{"formula": "CoSi", "sg": "P213, #198", "case": "self-supporting film (orientation (100), thickness 1.75 nm), 32 atomic planes, top and bottom Co/Si-terminated and truncated 0.87 Å above the next Co/Si plane, ordered F adatoms on the top face at a coverage of 5.2 nm⁻², 300 K, in-plane transport along the better-conducting <100> axis, site-projected within atomic spheres", "xc": "r2SCAN", "remark": "magnetic here, unlike the bulk, perhaps spuriously; functionals differ widely on its moments", "fraction of the ballistic conductance carried by layer 30 from the top (Si) [%]": 1.4, "fraction of the ballistic conductance carried by layer 31 from the top (Si) [%]": 1.4, "fraction of the ballistic conductance carried by layer 32 from the top (Co) [%]": 6.5}